monoclinic Ba₂LaTaO₆ in P2₁/c, No. 14, ε_biax = +1.2% in the (010) plane by hybrid DFT (HSE06) → longest distance from La to its first shell of neighbours 2.424 Å, strain normal to the (010) plane -1.095 %
monoclinic La₆GeTe₃S₂ in C2/m, No. 12, +1.2% axial strain in the [010] direction by DFT (r2SCAN) → longest distance from La to its first shell of neighbours 3.290 Å, mean transverse strain -0.367 %
orthorhombic LaYO₃ (lanthanum yttrium oxide) in Imma, No. 74, ε_biax = +2% in the (100) plane by hybrid DFT (HSE06) → longest distance from La to its first shell of neighbours 2.469 Å, strain normal to the (100) plane -1.585 %